DFT results

a-InGaZnO4 obtained at a quenching rate of 270 K ps⁻¹, In atom (bonded to 5 O; to 4 O without the defect; 3.96 Å from the defect) at an O vacancy holding one H (charge +1; as H on metal; the missing O was bonded to 1 In and 3 Zn; nearest metals Zn at 1.9 Å, Zn at 2.3 Å, In at 2.6 Å, Zn at 2.9 Å and Ga at 3.2 Å) | r²SCAN (remark: not checked against measurements; a learned potential made the glass; includes a lasting rearrangement of the glass; without the cell's charged background, about 0.2 eV higher per unit of positive charge; with the core hole its sign may differ) | ΔE_B(In 1s, initial state) with respect to the pristine-film In average: 0.35 eV | initial-state contribution to the In 1s binding energy shift, referenced to the same atom with no defect present: 0.14 eV